Simulation summary

The N<sub>O</sub> defect in monoclinic ZrO<sub>2</sub> (charge 0, spin 1/2, on the O site with 3 Zr at a mean 2.09 Å, about C1 symmetry, nucleus: Zr with 6 O at 2.05 to 2.27 Å and 1 N at 2.12 Å, 2.12 Å from the atom with the most spin) was studied in PBEsol on HSE06 geometries (remark: this charge is never the stable one; the isotropic part is numerically unsure by about 3 MHz; the isotropic part lacks core polarization), where its isotropic ⁹¹Zr hyperfine coupling a equals 11.2 MHz.